Calculated properties

## free-standing (001) slab of tetragonal (P42/nmc) HfO2 with 6 cation layers, planes indexed in a 3.6 Å × 3.6 Å × 5.2 Å cell, peroxide-type O adatom coverage of 1 per 25 Å² cell on each face
r2SCAN+rVV10 results
remark: not checked against measurements; only metastable; rough
E(triplet) − E(singlet): 3.8 eV

## freestanding (001)-oriented monoclinic ZrO2 (P21/c) thin film with a thickness of 8 cation layers, H2O coverage of 2 per 27 Å² on each side
r2SCAN+rVV10 results
remark: not checked against measurements; rough
E(triplet) − E(singlet): 4.5 eV

## free-standing (011) slab of polar orthorhombic (Pca21) Hf0.5Zr0.5O2 with 8 cation layers, [001] polar axis, Hf and Zr on alternating atomic planes, H2O adsorbed on both surfaces at 5 per 37 Å² each
r2SCAN+rVV10 results
remark: not checked against measurements; rough
E(triplet) − E(singlet): 4.6 eV